Computed values

1. AlSi2 (I4_1/amd, no. 141): DFT (r2SCAN) enthalpy of formation 0.23 eV per atom
2. Ag5LaBa2Se6 (C2/m, no. 12): r2SCAN+rVV10 cell volume per atom 25.9 Å³ per atom
3. TaSe (R-3m, no. 166): rev-vdW-DF2 density 10.34 g/cm^3, energy relative to the most stable decomposition products 61 meV atom⁻¹, D(EF) 0.37 per eV per atom
4. LaVO4 (P21/c): a photodiode's simulation (drift-diffusion, with HSE06's gap and AMSET on r2SCAN's bands) photodetector bandwidth 0.14 GHz, product of 3 dB bandwidth and QE 0.14 GHz, saturation current density J_sat 18.9 A/cm², quantum efficiency under 193 nm illumination 100 %
5. OsTa3(101) (P4/mmm, no. 123): DFT (r2SCAN) electron work function 3.89 eV
6. SnAg6 (R-3m, no. 166): Meep, on r2SCAN polarization extinction ratio (PER) of the wire grid at 193 nm 8.4 dB, TM transmittance of the wire-grid polarizer at 193 nm 21 %
7. Be2Au (Fd-3m, no. 227): DFT (r2SCAN) shear modulus G 85 GPa, Young's modulus 216 GPa
8. ScHS (P-6m2, no. 187): DFT (r2SCAN) shear modulus G 88 GPa, Young's modulus 209 GPa
9. Gd2Ba2O5 (P4mm, no. 99): HSE06, on the structure from r2SCAN, of the electrons alone, at long wavelengths birefringence Δn calculated with HSE06 0.025, index of refraction calculated with HSE06 1.926
10. LiY2Mg2AlB12 (Pnma), (101) surface: DFT (r2SCAN) γ_surf 2.08 J m⁻²
11. Ru2BaO8(11-1) (C2/m, no. 12): DFT (r2SCAN) γ_surf 0.18 J m⁻²
12. hexagonal ReB2(10-11): DFT (r2SCAN) γ_surf 3.93 J m⁻²